Simulation summary

When Ti2NbB6 (P6/mmm) is calculated with r2SCAN, the density is 5.35 g/cc, the decomposition energy (negative if stable) is 6 meV atom⁻¹, the cohesive energy is 6.89 eV/atom and the density of states at the Fermi energy is 0.23 per eV per atom.
We ran r²SCAN+rVV10 on ZrSiTe4 (Cmc2_1) and found that its density is 5.95 g/cc, its decomposition energy (negative if stable) is 14 meV atom⁻¹ and its cohesive energy is 4.04 eV/atom.
When Mg2Pd3F15 (P-1) is calculated with r2SCAN, the density is 4.46 g/cc, the decomposition energy (negative if stable) is 2 meV atom⁻¹ and the cohesive energy is 3.63 eV/atom.
When FeSe2 (Pa-3) is calculated with r²SCAN+rVV10, the density is 7.48 g/cc, the decomposition energy (negative if stable) is 26 meV atom⁻¹ and the cohesive energy is 3.76 eV/atom. Experiment gives FeSe2 (Pa-3) a density of 7.34 g/cm³ (dzharkenite, pyrite type, from X-ray cell).
We ran r²SCAN+rVV10 on Sb4Te3 (R-3m) and found that its density is 6.41 g/cc, its decomposition energy (negative if stable) is 6 meV atom⁻¹, its cohesive energy is 2.76 eV/atom and its density of states at the Fermi energy is 0.03 per eV per atom.
When NdHfAl2 (P-3m1) is calculated with r2SCAN, the density is 7.03 g/cc, the decomposition energy (negative if stable) is 43 meV atom⁻¹ and the density of states at the Fermi energy is 0.41 per eV per atom.
We ran r²SCAN+rVV10 on Al2ZrS5 (P-3m1) and found that its density is 2.88 g/cc, its decomposition energy (negative if stable) is 100 meV atom⁻¹, its cohesive energy is 4.97 eV/atom and its density of states at the Fermi energy is 0.11 per eV per atom.
When Zn2GaAsN4 (I-42m) is calculated with r2SCAN, the density is 6.07 g/cc, the decomposition energy (negative if stable) is 31 meV atom⁻¹ and the cohesive energy is 3.70 eV/atom.
When Mg2NiP2 (P2_1/m) is calculated with r²SCAN+rVV10, the density is 3.29 g/cc, the decomposition energy (negative if stable) is 171 meV atom⁻¹, the cohesive energy is 3.67 eV/atom and the density of states at the Fermi energy is 0.47 per eV per atom.
When AgCu2SbO4 (P-1) (no spin) is calculated with r²SCAN+rVV10, the density is 6.82 g/cc and the cohesive energy is 4.05 eV/atom.
We ran r²SCAN+rVV10 on CuTi2SbO6 (Cm) and found that its density is 4.80 g/cc, its decomposition energy (negative if stable) is 200 meV atom⁻¹ and its cohesive energy is 5.68 eV/atom.
When ZrAs2O5 (P2_1/c) is calculated with r²SCAN+rVV10, the density is 4.86 g/cc, the decomposition energy (negative if stable) is 65 meV atom⁻¹ and the cohesive energy is 5.47 eV/atom.
We ran r²SCAN+U on Cu2O(SO4) (copper oxysulfate) (C2/c) and found that its density is 4.60 g/cc. Experiment gives Cu2O(SO4) (dolerophanite, C2/m) a density of 4.171 g/cm³ (298 K, X-ray diffraction).
We ran r2SCAN on Sn5C (R-3m) and found that its density is 5.16 g/cc, its decomposition energy (negative if stable) is 58 meV atom⁻¹, its cohesive energy is 3.93 eV/atom and its density of states at the Fermi energy is 0.07 per eV per atom.
We ran r²SCAN+rVV10 on In2Ge2Te5 (P-3m1) and found that its density is 5.75 g/cc, its decomposition energy (negative if stable) is 59 meV atom⁻¹ and its cohesive energy is 3.10 eV/atom.
We ran r2SCAN on Ba2Mn5N5 (I4/m) and found that its density is 5.66 g/cc, its decomposition energy (negative if stable) is 41 meV atom⁻¹, its cohesive energy is 4.32 eV/atom and its density of states at the Fermi energy is 0.40 per eV per atom.
When Zn3Sc2N4 (P-3m1) is calculated with r2SCAN, the density is 5.54 g/cc, the decomposition energy (negative if stable) is 126 meV atom⁻¹ and the cohesive energy is 4.37 eV/atom.
We ran r²SCAN+rVV10 on NaCdOF (P4/mmm) and found that its density is 5.62 g/cc, its decomposition energy (negative if stable) is 88 meV atom⁻¹ and its cohesive energy is 3.61 eV/atom.
When FeP3N6 (P6_3mc) is calculated with r²SCAN+rVV10, the density is 2.65 g/cc, the decomposition energy (negative if stable) is 25 meV atom⁻¹ and the cohesive energy is 4.82 eV/atom.
We ran r²SCAN+rVV10 on CoAu2Te5 (P-6m2) and found that its density is 8.60 g/cc, its decomposition energy (negative if stable) is 144 meV atom⁻¹, its cohesive energy is 3.12 eV/atom and its density of states at the Fermi energy is 0.52 per eV per atom.
We ran r²SCAN+rVV10 on PdIn2SiSe6 (P-1) and found that its density is 5.45 g/cc, its decomposition energy (negative if stable) is 39 meV atom⁻¹ and its cohesive energy is 3.60 eV/atom.
We ran r2SCAN on Mg4Si (I4/mmm) and found that its density is 1.85 g/cc, its decomposition energy (negative if stable) is 284 meV atom⁻¹, its cohesive energy is 2.14 eV/atom and its density of states at the Fermi energy is 0.43 per eV per atom.
We ran r²SCAN+rVV10 on PbGeTe2 (R3m) (spin polarization neglected) and found that its density is 7.25 g/cc and its cohesive energy is 3.28 eV/atom.
We ran r²SCAN+rVV10 on GaSiAsO5 (P2_1) and found that its density is 4.01 g/cc, its decomposition energy (negative if stable) is 30 meV atom⁻¹ and its cohesive energy is 5.34 eV/atom.